{"formula": "amorphous SiO₂ with 4.1 OH/nm²", "case": "reaction O-H* + Ru(EtCp)2 → O-Ru(EtCp)* + EtCpH (Ru(EtCp)2 = bis(ethylcyclopentadienyl)ruthenium) at a full inhibitor layer of (diethylamino)trimethylsilane (bound by SiMe3(NEt2) + H* → SiC3H9* + C4H11N; 2.8 per nm²), less one molecule per cell,, supercell area 1.45 nm², p_gas = 10 Pa", "xc": "transition-state theory on HSE06-D3(BJ)//r²SCAN+rVV10", "remark": "not checked against measurements; one patch of a glass that a learned potential made; the slab has a lower form; with estimated vibrations", "log10(k_des/s⁻¹) of the gaseous product at 250 °C": 12.1}